Q: What does DFT (r2SCAN) give for Mo₂C (dimolybdenum carbide) (space group No. 60) (ζ-Fe2N-type structure, axes a < c < b, in shear on (010) along [100], other stresses relaxed)?
A: The strain energy (at 1.4% shear strain) is 1.4 meV/atom, the strain energy (at 3.5% shear strain) is 8.9 meV/atom, the strain energy (at 7% shear strain) is 35.1 meV/atom, the strain energy (at 10.5% shear strain) is 76.6 meV/atom and the strain energy (at 14% shear strain) is 129.9 meV/atom.

Task: estimate the binary-encounter-Bethe (BEB) theory on G0W0 levels//ωB97X-D3(BJ) result for gaseous BFCl2 (name: dichlorofluoroborane) (remark: not checked against measurements).
Answer: electron-impact ionization rate coefficient (Maxwellian electrons, kT = 2 eV) 8.6e-17 m³/s, electron-impact ionization rate coefficient (Maxwellian electrons, kT = 3 eV) 1e-15 m³/s, electron-impact ionization rate coefficient (Maxwellian electrons, kT = 5 eV) 8.5e-15 m³/s and electron-impact ionization rate coefficient (Maxwellian electrons, kT = 10 eV) 5.3e-14 m³/s

Task: estimate the DFT (r2SCAN) result for an O atom (bonded to 2 In and 2 Zn; 2.70 Å from the defect) at interstitial H (charge -1; as a hydroxyl; nearest metals Zn at 2.5 Å, Zn at 2.6 Å, In at 2.7 Å, In at 2.7 Å and In at 2.8 Å) in amorphous In-Zn oxide (In:Zn = 5:1) (remark: not checked against measurements; a learned potential made the glass; it may ionize in a larger cell; metals trap two of the electrons, and in HSE06 such forms are almost never as stable as charge +1; without the cell's charged background, about 0.2 eV higher per unit of positive charge; with the core hole its sign may differ).
Answer: initial-state O 1s binding-energy shift (relative to its element's mean in the defect-free film) -0.09 eV and initial-state O 1s binding-energy shift (relative to the same atom without the defect) -0.17 eV

Task: estimate the r2SCAN with HSE06 band edges + a polaron self-interaction correction result for Ca on Al's site in Al7BN8 (space group Cm) (an ordered alloy, on the 4b site with 4 N neighbours at a mean 1.90 Å) (remark: a lower state may be missing; this method missed its lab check on levels).
Answer: zero phonon line (electron capture at charge 0) 3.60 eV, relaxation energy (electron capture at charge 0) 0.79 eV, mean phonon energy (electron capture at charge 0) 85 meV, lower bound on the Huang Rhys factor (electron capture at charge 0) 9.4, classical barrier to nonradiative capture (electron capture at charge 0) 2.50 eV and emission width at 300 K (electron capture at charge 0) 0.63 eV